dissociation of adsorbed CH₃OH into adsorbed CH₂OH and H on Ru(0001) with 1.9 preadsorbed Cp ligands per nm², 1.59 nm² cell
functional: r2SCAN+rVV10//rev-vdW-DF2
remark: the same calculation in rev-vdW-DF2 missed its lab check on clean surfaces' barriers; the clean surface's cell may differ in width
transition-state energy relative to that on the clean surface, both referenced to the gas phase: 0.22 eV